SnNiPF in P4/mmm, at 8 GPa
functional: GGA-PBE
magnetic moment: 0.18 μB/atom

NiMn$_5$O$_8$ in R-3m
functional: GGA-PBE
remark: not the ground state; doubtful: the run may have ended in a false, metastable or unconverged electronic or spin state
magnetic moment: 1.48 μB/atom

CrPbO$_2$ in P4/mmm
functional: PBEsol+U
magnetic moment: 0.00 μB/atom

SnVS$_4$, two-dimensional crystal
functional: GGA-PBE
remark: doubtful
magnetic moment: 0.13 μB/atom

Al$_2$Fe$_4$Mg$_3$ in P-1
functional: GGA-PBE
magnetic moment: 0.83 μB/atom

Sn$_2$Au$_3$Co$_3$ in Pmm2, in the unit cell of Co$_3$Cu$_3$Sn$_2$
functional: GGA-PBEsol
magnetic moment: 0.03 μB/atom

NiSeO$_3$F in P2$_1$/c
functional: PBE+U
magnetic moment: 0.17 μB/atom

Fe$_2$SrP$_4$O$_{14}$ in P-1, (001) biaxial strain, ε$_∥$ = +3%, ε$_⊥$ = 0
functional: vdW-DF-cx
remark: not the ground state
magnetic moment: 0.48 μB/atom